Relaxed structures from a DFT study of Ti on Hf's site next to interstitial H in HfO2 (Pca21)

They can include metastable forms, forms that only their symmetry keeps from distorting, and reference structures, such as a clean host or a free molecule. Many lattices were held, and may come from another functional. Learned potentials proposed many of the starting structures, and made any amorphous part.

A supercell with the defect (1 H, 47 Hf, 96 O and 1 Ti atoms, net moment 1 μB), relaxed in HSE06:
145
Lattice="-5.2461 -10.0602 5.0588 -5.2461 5.0301 -10.1176 5.2461 -5.0301 -10.1176" pbc="T T T"
Hf -0.196 -1.188 -17.664
O -1.447 -4.814 -16.443
O -1.374 0.209 -16.433
O -0.716 -2.174 -15.876
O -3.26 -2.845 -15.827
H -2.486 -3.308 -15.467
Hf -2.455 -6.214 -15.167
Hf 0.199 -3.834 -15.168
Ti -2.364 -1.04 -15.084
O -3.835 -5.207 -13.922
O -1.222 -4.819 -13.925
O -3.844 -0.188 -13.9
O -1.215 0.238 -13.88
O -4.536 -7.888 -13.361
O -1.916 -7.197 -13.372
O 0.712 -2.857 -13.36
O -1.929 -2.141 -13.356
O -4.559 -2.883 -13.342
Hf -0.179 -6.194 -12.65
Hf -2.8 -8.892 -12.641
Hf -5.423 -6.217 -12.624
Hf 2.449 -3.862 -12.642
Hf -2.8 -3.832 -12.625
Hf -0.191 -1.171 -12.645
Hf -2.801 1.168 -12.649
O -4.015 -10.254 -11.383
O -1.402 -9.866 -11.378
O -4.031 -5.215 -11.383
O 1.217 -5.223 -11.39
O -1.408 -4.845 -11.387
O 3.841 -4.838 -11.379
O -4.029 -0.186 -11.377
O -1.411 0.191 -11.37
O -3.328 -7.889 -10.837
O -5.944 -7.188 -10.818
O -0.703 -7.198 -10.838
O -3.328 -2.859 -10.822
O 1.919 -2.87 -10.837
O -5.949 -2.172 -10.834
O -0.708 -2.177 -10.837
O -3.33 2.173 -10.825
Hf -2.444 -11.227 -10.108
Hf -5.073 -8.892 -10.115
Hf 0.164 -8.887 -10.122
Hf -2.448 -6.204 -10.109
Hf 2.802 -6.205 -10.115
Hf -5.074 -3.859 -10.113
Hf 0.176 -3.859 -10.113
Hf -2.445 -1.169 -10.107
Hf -5.062 1.182 -10.114
O -3.842 -10.247 -8.856
O -3.837 -5.214 -8.855
O 1.407 -5.229 -8.863
O -6.461 -4.834 -8.851
O -1.214 -4.841 -8.857
O -3.841 -0.19 -8.852
O -6.469 0.183 -8.865
O -1.211 -9.874 -8.846
O 4.029 -4.859 -8.847
O -1.211 0.183 -8.847
O -1.916 -12.231 -8.302
O -4.535 -7.882 -8.301
O 0.719 -7.901 -8.282
O -7.171 -7.183 -8.293
O -1.91 -7.204 -8.305
O 3.33 -7.221 -8.322
O -4.545 -2.856 -8.298
O 0.712 -2.86 -8.315
O -7.169 -2.163 -8.306
O -1.919 -2.173 -8.302
O -4.543 2.165 -8.295
Hf 2.453 -8.932 -7.687
Hf -0.182 -11.239 -7.571
Hf -2.805 -8.885 -7.581
Hf -5.425 -6.203 -7.581
Hf -0.162 -6.191 -7.584
Hf -8.048 -3.855 -7.585
Hf -2.798 -3.861 -7.581
Hf 2.45 -3.882 -7.561
Hf -5.42 -1.179 -7.58
Hf -0.174 -1.187 -7.574
Hf -2.798 1.171 -7.584
O -4.042 -10.248 -6.323
O 1.202 -10.196 -6.338
O -1.427 -9.883 -6.311
O -9.278 -5.214 -6.324
O -4.034 -5.215 -6.325
O 1.211 -5.196 -6.345
O -1.412 -4.86 -6.33
O -6.656 -4.832 -6.32
O -4.041 -0.182 -6.326
O -1.413 0.183 -6.32
O -0.704 -12.228 -5.765
O -3.318 -7.892 -5.773
O -5.949 -7.196 -5.77
O -0.659 -7.212 -5.773
O -3.333 -2.86 -5.775
O 1.923 -2.85 -5.776
O -8.586 -2.849 -5.784
O -5.953 -2.157 -5.774
O -0.708 -2.184 -5.774
O -3.316 2.172 -5.773
Hf -5.075 -8.89 -5.053
Hf -7.696 -6.201 -5.051
Hf -2.444 -6.204 -5.052
Hf -5.071 -3.855 -5.052
Hf 0.199 -3.879 -5.056
Hf -2.444 -1.181 -5.051
Hf 0.169 -13.928 -5.044
Hf -2.464 -11.254 -5.042
Hf 0.112 -8.915 -5.02
O -3.838 -10.248 -3.793
O -1.224 -9.89 -3.785
O -9.082 -5.214 -3.796
O -3.833 -5.217 -3.803
O -6.458 -4.842 -3.791
O -1.214 -4.845 -3.803
O -3.837 -0.189 -3.797
O -1.215 0.185 -3.793
O -1.911 -7.21 -3.256
O -1.916 -12.241 -3.236
O -4.539 -7.888 -3.246
O -7.165 -7.2 -3.245
O -4.541 -2.857 -3.243
O 0.71 -2.852 -3.248
O -1.921 -2.166 -3.24
Hf -2.806 -8.888 -2.521
Hf -5.421 -6.206 -2.526
Hf -0.155 -6.196 -2.539
Hf -2.795 -3.859 -2.526
Hf -0.171 -1.176 -2.525
O -4.038 -10.245 -1.264
O -1.413 -9.87 -1.263
O -4.031 -5.216 -1.278
O -1.402 -4.845 -1.275
O -3.333 -7.893 -0.721
O -5.95 -7.199 -0.719
O -3.324 -2.874 -0.701
O -0.704 -2.173 -0.725
Hf -2.45 -11.232 0.013
Hf -5.079 -8.888 0.007
Hf -2.439 -6.219 -0.021
O -3.845 -5.24 1.233
O -3.84 -10.241 1.263
O -4.545 -7.887 1.814
